Calculations on orthorhombic CaSiSr in Pnma (temperature: 900, doping: 20) with scattering in proportion to the density of states in r2SCAN with spin-orbit coupling yield a Seebeck coefficient at 900 K and an electron concentration of 10²⁰ cm⁻³ with a scattering rate proportional to the density of states of -82 μV/K and a thermoelectric power for 10²⁰ holes/cm³ at 900 K in the DOS scattering model of 265 μV/K.